Simulation summary

[a learned potential (on structures that it relaxed and DFT didn't)] CaC2-type barium peroxide, ion: H, by: interstitial, directions: 1: lowest barrier to long-range interstitial H migration from a machine-learned interatomic potential = 0.35 eV
[a learned potential (on structures that it relaxed and DFT didn't)] hexagonal GaYO3 (space group P6_3cm, hexagonal), ion: H, by: interstitial, directions: 1: lowest barrier to long-range interstitial H migration from a machine-learned interatomic potential = 0.91 eV
[a learned potential (on structures that it relaxed and DFT didn't)] FeMgLaSrO5 (space group P4mm, tetragonal), ion: H, by: interstitial, directions: 1: lowest barrier to long-range interstitial H migration from a machine-learned interatomic potential = 0.24 eV
[a learned potential (on structures that it relaxed and DFT didn't)] BaZnO2 (space group P3121), ion: H, by: interstitial, directions: 1: lowest barrier to long-range interstitial H migration from a machine-learned interatomic potential = 0.59 eV
[a learned potential (on structures that it relaxed and DFT didn't)] Sr6Cr2Ge3WO18 (space group P-3m1), ion: H, by: interstitial, directions: 1: lowest barrier to long-range interstitial H migration from a machine-learned interatomic potential = 0.33 eV
[a learned potential (on structures that it relaxed and DFT didn't)] manganese tungstate (space group Cmcm, orthorhombic), ion: H, by: interstitial, directions: 1: lowest barrier to long-range interstitial H migration from a machine-learned interatomic potential = 0.07 eV
[a learned potential (on structures that it relaxed and DFT didn't)] LuAsO4 (space group I41/amd), ion: H, by: interstitial, directions: 1: lowest barrier to long-range interstitial H migration from a machine-learned interatomic potential = 0.36 eV